Simulation summary

A Zn atom (bonded to 4 O; 2.25 Å from the defect) at an O vacancy with one H 3.9 Å away (charge -1; as H on metal; the missing O was bonded to 1 In and 2 Ga; the metals nearest to the vacant site are In at 1.4 Å, Ga at 1.7 Å, Zn at 2.2 Å, Ga at 2.8 Å and Zn at 3.6 Å) in In-Ga-Zn oxide (amorphous, 1:2:1 metal atomic ratio) was studied in r2SCAN (remark: not checked against measurements; a learned potential made the glass; metals trap two of the electrons, and in HSE06 such forms are almost never as stable as charge +1; without the cell's charged background, about 0.2 eV higher per unit of positive charge; with the core hole its sign may differ), where its initial-state Zn 1s binding-energy shift (relative to its element's mean in the defect-free film) equals 0.17 eV and its initial-state Zn 1s binding-energy shift (relative to the same atom without the defect) equals -0.05 eV.
polar orthorhombic (Pca21) Hf0.5Zr0.5O2 with Ce on 12.5% of the cation sites ((111) film at 0% biaxial strain, one quasi-random Hf14Zr14Ce4O64 cell, lowest unconstrained path found for polarization reversal in 32 formula units) was studied in r²SCAN+rVV10 (remark: not checked against measurements), where its switching barrier equals 36.9 meV per formula unit.
Within DD-PBE0 on HSE06 geometries, a substitutional mercury dopant in germanium (at the measured lattice, charge 0, spin 1, about C3v symmetry, nucleus: Ge with 4 Ge at 2.44 to 2.45 Å, 6.24 Å from the atom with the most spin, mean of 3 alike) (remark: the ground state is unsure; probably depends on the cell's size; sensitive to the k-mesh) is found to have a net spin on the atom (in its Voronoi cell) of 0.020 electrons.
Within RPBE ΔSCF on r²SCAN+rVV10 geometries, an N atom (in C2H6N; bonded to 2 C, and to 2 Rh of the surface) of reacted Ta(NMe2)5 (split into C8H24N4Ta (on Rh) and C2H6N (on Rh)) on clean Rh(111) (surface coverage 1.01 nm⁻²) (remark: not checked against measurements; other products may be lower) is found to have a core-level N 1s binding-energy shift (relative to N bonded to 2 C and Ta in gaseous Ta(NMe2)5, a mean over 5 such atoms, after adding the adsorbate-free surface's work function) of 0.64 eV.
An O atom (bonded to 1 In and 2 Ga; 2.50 Å from the defect) at an O vacancy holding one H (charge -1; as H on metal; the missing O was bonded to 2 In and 1 Ga; nearest metals Ga at 1.5 Å, In at 1.8 Å, In at 2.3 Å, Ga at 3.0 Å and Ga at 3.3 Å) in indium gallium oxide (amorphous, 1 In per 1 Ga) was studied in r2SCAN (remark: such values missed their lab check; a learned potential made the glass; it may ionize in a larger cell; metals trap two of the electrons, and in HSE06 such forms are almost never as stable as charge +1), where its quadrupole coupling C_Q of ¹⁷O equals 5.29 MHz and its field-gradient asymmetry η equals 0.12.
Within optB88-vdW//rev-vdW-DF2, the reaction CH3OH* → CH3* + OH* on Ir(211) precovered with 1.6 hfac per nm² (1.82 nm² cell, hfac: hexafluoroacetylacetonate) (remark: the same calculation in rev-vdW-DF2 missed its lab check on clean surfaces' barriers; the clean surface's cell may differ in width) is found to have an energy of the transition state less that on the clean surface, both relative to the gas of -0.39 eV.
A complex of a fluorine dopant on an oxygen site and a gallium dopant on a zirconium site in m-zirconia (charge +1, spin 1/2, on the O site with 3 Zr at a mean 2.09 Å, about C1 symmetry, nucleus: O with 3 Zr at 2.03 to 2.18 Å, 2.91 Å from the atom with the most spin) was studied in r²SCAN on HSE06 geometries (remark: a lower, rearranged state exists; in a test radical the isotropic part was over 25% off the all-electron value), where its isotropic ¹⁷O hyperfine coupling a equals -6.08 MHz and its axial ¹⁷O hyperfine coupling b (A∥ = a + 2b) equals -6.02 MHz.
gaseous Pb(OH)4 (name: tetrahydroxolead) was studied in G0W0@ωB97X-D3(BJ)//ωB97X-D3(BJ), where its binding energy of occupied level 1 (counted from the highest, with levels of like energy grouped) equals 11.7 eV.
the [Ge(H2PO4)2(OH)3]⁻ anion in water (trigonal bipyramidal, singlet, ligand bound by 2 phosphoryl O, protonated at phosphoryl O ×4; ligand, in any protonation state: phosphate) was studied in B3LYP-D4/C-PCM with no outer waters, where its shortest bond length from Ge to the ligand's phosphoryl O equals 1.930 Å, its longest bond length from Ge to the ligand's phosphoryl O equals 1.947 Å, its shortest bond length from Ge to hydroxide equals 1.780 Å and its longest bond length from Ge to hydroxide equals 1.812 Å.
Within rev-vdW-DF2, a bilayer of GaSe-type Ga2SSe (Se-Ga-Ga-S from the bottom) on GaSe midway between AbbA BccB and AbbA CaaC stacking (stacking sequence read from the bottom up, capital letters denote anions, lattice-matched by strain) (remark: not checked against measurements) is found to have an electrostatic potential step (vacuum above minus below) of -265.5 mV.
SiMe3(NMe2) adsorbed on GaAs(100)-(2×2), ending in As-S pairs (coverage 0.78 per nm², intact) was studied in RPBE-D3//r²SCAN+rVV10 (remark: not checked against measurements), where its adsorption energy (negative if bound) equals -0.65 eV.
Within PBEsol on r²SCAN+rVV10 geometries, an isolated slab with 6 metal-atom layers built from bulk P21/c HfO2 in the (001) orientation (p(2×1), clean surfaces, 1 substitutional Ca at Hf sites with 1 O vacancy per 53 Å² cell, dopants in the surface cation layer) (remark: the same calculation in r2SCAN+rVV10 missed its lab check) is found to have a segregation energy from the film's middle (negative if favorable) of -2.540 eV per Ca.
Within optB88-vdW//rev-vdW-DF2, HI(a) → H(a) + I(a) on the (321) face of molybdenum precovered with iodine at 6.3 atoms/nm² (supercell area of 1.11 nm²) (remark: not checked against measurements; an adsorbed state may be short-lived) is found to have a reaction energy (each species adsorbed separately) of -1.82 eV.
An interstitial copper atom in α-alumina (μ_tot(q = +1) = 0 μB, μ_tot(q = 0) = 1 μB) was studied in DD-r²SCAN (remark: one charge is never the lowest (negative U); such values missed their lab check), where its relaxation energy (charge +1, from the geometry of charge 0) equals 2.17 eV, its Huang Rhys factor (charge +1, from the geometry of charge 0) equals 43, its effective phonon energy (charge +1, along the +1/0 configuration coordinate) equals 45 meV, its effective phonon energy (charge 0, along the +1/0 configuration coordinate) equals 46 meV and its emission width at 0 K (hole capture at charge 0) equals 0.77 eV.
Within ωB97X-D3(BJ), the association complex formed by CuI and SiH(CH3)3 in the gas phase before they exchange ligands to yield CuH and SiI(CH3)3 (S = 0) is found to have a Cu-I distance (bond that the reaction breaks) of 2.38 Å, a Cu-I Mayer bond order (bond that the reaction breaks) of 1.02, a Si-H distance (bond that the reaction breaks) of 1.58 Å, a Si-H Mayer bond order (bond that the reaction breaks) of 0.53, a Cu-H distance (bond that the reaction forms) of 1.60 Å and a Cu-H Mayer bond order (bond that the reaction forms) of 0.39.
the Si–O bond-breaking reaction of the HF2⁻ anion with the silylated oxide or low-κ film model cluster Si(CH2CH2CF3)(CH3)2-OSiH3 in water (3 extra explicit H2O, [etchant] = 1 M, associative pathway) was studied in r²SCAN-D4/SMD//B3LYP-D4 (remark: this method missed its lab check), where its Gibbs energy barrier at 25 °C (largest rise from the reactants or any minimum reached first) equals 84.2 kJ/mol and its log10 of the Eyring rate per bond in s⁻¹ (25 °C, 1 mol/L of etchant) equals -2.0.